Simulation summary

[r²SCAN+rVV10] Hg₂Cd₂ZnTe₅ (C2, monoclinic): donor level depth EC − ED (hydrogenic model) = 3.3 meV, effective donor Bohr radius aD = 150.2 angstrom, effective static dielectric constant seen by a point charge = 14.6
[DFT (r2SCAN)] Bi2SiO5 (Cmc21): donor level depth EC − ED (hydrogenic model) = 12.5 meV, effective donor Bohr radius aD = 18.2 angstrom, effective static dielectric constant seen by a point charge = 32.1
[DFT (r2SCAN)] ordered ZnTe₀.₅S₀.₅ (Cm, monoclinic): donor level depth EC − ED (hydrogenic model) = 22.4 meV, effective donor Bohr radius aD = 32.0 angstrom, effective static dielectric constant seen by a point charge = 10.0
[DFT (r2SCAN)] Cd3O2S (Cc): donor level depth EC − ED (hydrogenic model) = 9.6 meV, effective donor Bohr radius aD = 64.4 angstrom, effective static dielectric constant seen by a point charge = 11.7